Computed values

MACE-MPA-0 (machine-learned potential) gives SrCO3 [P21/m] a formation energy from the elements of -2.5 eV atom⁻¹. In the lab, SrCO3 (Pnma) shows a formation enthalpy of -1220.1 kJ/mol (298 K).
PBEsol predicts that Al2Ni [P-3m1] has a ρab (phonon-limited, 300 K) of 7.109 μΩ-cm, a phonon-limited resistivity along the c axis at 300 K of 6.950 μΩ-cm, an e-ph coupling constant of 0.264 and an electron mean free path at 300 K of 14.63 nm.